{"compound": "MoFe₃Si₂", "space_group": "P4/mmm, #123", "system": "uniaxially strained by +0.8% along [001]", "method": "PBEsol", "DOS within ~0.2 eV of EF [states/eV per atom]": 0.598, "ΔE vs. the undeformed cell [meV/atom]": 0.788, "applied uniaxial stress (σ > 0 for tension) [GPa]": 2.417}
{"compound": "TiZrGe", "space_group": "Pmm2", "method": "SevenNet-0 (machine-learned potential)", "volume per atom [Å3/atom]": 18.6}
{"compound": "SrAuAg", "space_group": "P-6m2", "method": "HSE06", "calculated Eg [eV]": 0.00}
{"compound": "RbZnP", "space_group": "P4/nmm, #129", "method": "LDA", "formation energy per atom [eV/atom]": -0.43}